Simulation summary

- Fe2Se3 (Imm2): HSE06 computed bandgap 1.7 eV
- LiAsN2 (I-42d, No. 122): r²SCAN computed bandgap 4.0 eV